We ran r²SCAN, for the best-conducting or the mean polarisation on Sr8MnGe (P4/nmm) (wavelength: 555, thickness: 10) (remark: above a zero of ε1 at 0.22 eV that is too damped to count) and found that its energy of the lowest-lying plasmon mode for the most conducting or the mean polarization is 4.22 eV.